Simulation summary

glassy Si–Na–O (27.5 at.% Si, 11.8 at.% Na and 60.8 at.% O) by r2SCAN meta-GGA (remark: a learned potential made the glass) → total dielectric constant (electronic + ionic) 5.093
amorphous HfO2 by r2SCAN meta-GGA (remark: a learned potential made the glass) → total (electronic + ionic) dielectric constant 19.14, ε_∞ 4.52
amorphous As20Te53S27 by r2SCAN+rVV10 (remark: a learned potential made the glass) → static dielectric constant (electronic + ionic) 31.6
glassy Zr–Al–Ta–Y–O (21 at.% Zr, 5.4 at.% Al, 4.7 at.% Ta, 2.7 at.% Y and 66.1 at.% O) by r2SCAN meta-GGA (remark: a learned potential made the glass) → total dielectric constant (electronic + ionic) 20.068
amorphous Ta75Ba25 oxide by r2SCAN meta-GGA (remark: a learned potential made the glass) → total dielectric constant (electronic + ionic) 16.529
amorphous ZnSnO3 by r2SCAN meta-GGA (remark: a learned potential made the glass) → total (electronic + ionic) dielectric constant 15.21, ε_∞ 4.31
glassy GeSiTeSe (atomic ratio Ge:Si:Te:Se = 25:25:28:22) by r2SCAN meta-GGA (remark: a learned potential made the glass) → total dielectric constant (electronic + ionic) 13.111
amorphous Zr47Hf40Sc13 oxide by r2SCAN meta-GGA (remark: a learned potential made the glass) → total dielectric constant (electronic + ionic) 21.855
glassy SiTeS (atomic ratio Si:Te:S = 20:27:53) by r2SCAN meta-GGA (remark: a learned potential made the glass) → total dielectric constant (electronic + ionic) 10.036
glassy Al–Mg–O–N (30.5 at.% Al, 14.4 at.% Mg, 45.2 at.% O and 9.9 at.% N) by r2SCAN meta-GGA (remark: a learned potential made the glass) → total dielectric constant (electronic + ionic) 10.073
amorphous Hf59Al35Y6 oxide by r2SCAN meta-GGA (remark: a learned potential made the glass) → total dielectric constant (electronic + ionic) 14.357
glassy Al–B–Li–O (21.9 at.% Al, 16.1 at.% B, 3.3 at.% Li and 58.7 at.% O) by r2SCAN meta-GGA (remark: a learned potential made the glass) → total dielectric constant (electronic + ionic) 6.673
glassy In–Sn–O (25.6 at.% In, 12 at.% Sn and 62.4 at.% O) by r2SCAN meta-GGA (remark: a learned potential made the glass) → total dielectric constant (electronic + ionic) 15.202
amorphous Al37Zr32Ge31 oxide by r2SCAN meta-GGA (remark: a learned potential made the glass) → total dielectric constant (electronic + ionic) 11.923
glassy Zn–Hf–Sn–Ga–O (19.4 at.% Zn, 10.5 at.% Hf, 6.5 at.% Sn, 4 at.% Ga and 59.5 at.% O) by r2SCAN meta-GGA (remark: a learned potential made the glass) → total dielectric constant (electronic + ionic) 15.382
glassy Zn–Mg–O (35.5 at.% Zn, 14.5 at.% Mg and 50 at.% O) by r2SCAN meta-GGA (remark: a learned potential made the glass) → total dielectric constant (electronic + ionic) 11.589
amorphous In58Sn33Ga9 oxide by r2SCAN meta-GGA (remark: a learned potential made the glass) → total dielectric constant (electronic + ionic) 16.284
glassy Ti–Ge–Al–La–O (19.1 at.% Ti, 10.6 at.% Ge, 2.4 at.% Al, 2 at.% La and 65.9 at.% O) by r2SCAN meta-GGA (remark: a learned potential made the glass) → total dielectric constant (electronic + ionic) 17.298
glassy Al–Ge–Si–La–O (11.9 at.% Al, 10.1 at.% Ge, 9.4 at.% Si, 4.7 at.% La and 63.9 at.% O) by r2SCAN meta-GGA (remark: a learned potential made the glass) → total dielectric constant (electronic + ionic) 8.800
glassy Al–Hf–O–N (24.2 at.% Al, 16.1 at.% Hf, 41.8 at.% O and 17.9 at.% N) by r2SCAN meta-GGA (remark: a learned potential made the glass) → total dielectric constant (electronic + ionic) 13.744
amorphous Si81Mg11Al8 oxide by r2SCAN meta-GGA (remark: a learned potential made the glass) → total dielectric constant (electronic + ionic) 4.382
glassy Si–B–Ti–O (20.7 at.% Si, 10.9 at.% B, 3.5 at.% Ti and 64.9 at.% O) by r2SCAN meta-GGA (remark: a learned potential made the glass) → total dielectric constant (electronic + ionic) 4.018
glassy InSnGeSe (atomic ratio In:Sn:Ge:Se = 14:6:9:71) by r2SCAN meta-GGA (remark: a learned potential made the glass) → total dielectric constant (electronic + ionic) 13.498
glassy Ge–Ti–O (17 at.% Ge, 16.3 at.% Ti and 66.7 at.% O) by r2SCAN meta-GGA (remark: a learned potential made the glass) → total dielectric constant (electronic + ionic) 11.108